DFT results

## CaZn5(21-32) slab (space group P6/mmm)
DFT-r2SCAN results
work function: 3.9 eV

## Ta5N6(10-12) slab (space group P6_3/mcm)
DFT-PBEsol results
work function: 3.5 eV

## CsCoP (space group P4/nmm), (001) surface
r²SCAN+rVV10 results
work function: 2.4 eV

## SrAu3Ga4(113) slab (space group P4/mmm)
DFT-r2SCAN results
work function: 3.7 eV

## YTi2N3 (space group I4/mmm), (110) surface
DFT-r2SCAN results
work function: 2.1 eV

## V6Mo5Fe(101) slab (space group Immm)
DFT-r2SCAN results
work function: 4.0 eV

## Sc3AgGa2 (space group P-3m1), (10-10) surface
DFT-r2SCAN results
work function: 3.5 eV

## MnGaAl2 (space group P42/mnm), (111) surface
DFT-r2SCAN results
work function: 4.3 eV

## Cu3Ge(110) slab (space group Pm-3m)
DFT-r2SCAN results
work function: 4.7 eV
expt.: Cu3Ge (Pmmn): work function 4.47 eV (epitaxial film on sapphire, average value, Kelvin probe force microscopy)

## Zr3GeSi(110) slab (space group Cmmm)
DFT-r2SCAN results
work function: 3.7 eV

## Ni3Si (space group Pm-3m), (111) surface, no spin
DFT-r2SCAN results
work function: 5.1 eV

## La3CS2(102) slab (space group Fddd)
DFT-r2SCAN results
work function: 2.1 eV

## SbTe2(0001) slab (space group P-3m1)
r²SCAN+rVV10 results
work function: 5.2 eV

## Cr3AlB4(103) slab (space group Pmmm)
DFT-r2SCAN results
work function: 4.9 eV

## Fe7Ga(100) slab (space group I4/mmm)
DFT-r2SCAN results
work function: 4.8 eV

## Pd5Te (space group C2/m), (111) surface
r²SCAN+rVV10 results
work function: 4.8 eV

## Zr5Si3N (space group P63/mcm), (0001) surface
DFT-r2SCAN results
work function: 3.2 eV

## LaGe(111) slab (space group Cmcm)
DFT-r2SCAN results
work function: 3.1 eV

## BaZn2Sn2(112) slab (space group P4/nmm)
DFT-r2SCAN results
work function: 3.7 eV

## Sr2Rh2Al(20-1) slab (space group C2/c)
DFT-r2SCAN results
work function: 2.9 eV

## A15 Nb3Ga(210) slab
DFT-r2SCAN results
work function: 4.1 eV

## OsSi (space group Pm-3m), (100) surface
DFT-r2SCAN results
work function: 4.6 eV

## Sc3MgAu4(10-10) slab (space group R-3m)
DFT-r2SCAN results
work function: 3.5 eV

## Hf3SiC (space group Cmcm), (130) surface
DFT-r2SCAN results
work function: 4.1 eV

## BaCuSn2(100) slab (space group Cmcm)
DFT-r2SCAN results
work function: 3.2 eV

## Nd2SnTe (space group I41/amd), (100) surface
DFT-r2SCAN results
work function: 3.7 eV

## Cu2Te3 (space group C2/m), (113) surface
r²SCAN+rVV10 results
work function: 5.0 eV

## Nb10C7(131) slab (space group C2/m)
DFT-r2SCAN results
work function: 3.5 eV

## La3ZnSi3 (space group Cmcm), (011) surface
DFT-r2SCAN results
work function: 2.6 eV

## Ba3Zn2Sb4(001) slab (space group C2/m)
r²SCAN+rVV10 results
work function: 3.4 eV

## LaHg2(10-11) slab (space group P6/mmm)
r²SCAN+rVV10 results
work function: 3.4 eV

## BaAuGa(210) slab (space group P2_13)
DFT-r2SCAN results
work function: 3.1 eV